First-principles data

Compound, Symmetry, System, Method, Remark, Result, measured
Pd₈SbSe₂, No. 12, -, HSE, -, density of electronic states g(E) within roughly 0.4 eV on either side of the Fermi level 0.376 states/eV per atom, -
LiBiO₃, No. 161, -, r2SCAN+rVV10, -, theoretical largest energy gap near the Fermi level 1.075 eV; theoretical occupied-unoccupied gap 1.075 eV, LiBiO3 (Pccn): optical gap = 1.63 eV (diffuse reflectance)
LaCrS3, Pnma, "(001) surface, 19.4 Å film", r2SCAN+rVV10, -, electron affinity (EA) 4.28 eV, -
CaMg₅Cu₂, No. 71, -, LDA, doubtful: it includes the strain energy of another functional's geometry, ΔHf -0.05 eV per atom, -
La₂Sc₂BiSb, No. 107, -, r2SCAN+D3(BJ), -, density of electronic states g(E) within roughly 0.4 eV on either side of the Fermi level 1.256 states/eV per atom, -
V4O2HF7, P1, -, GGA-PBEsol, -, G_Hill 40.68 GPa; VRH Young's modulus 104.3 GPa; ω_max(Γ) of the simulation cell 1559 cm^-1; largest single-site spin moment (m_max) 1.557 μ_B; VRH Poisson's ratio 0.282; aggregate compressional wave velocity VP 5.897 km/s, -
AgSnMnTe3, P21/m, "(010) surface, 8.1 Å film", GGA-PBEsol, -, E_vac − EF 4.78 eV, -
Cu₄As₄ClF₁₉, No. 1, -, PBEsol+D3(BJ), not the ground state, largest single-site spin moment (m_max) 0.001 μ_B, -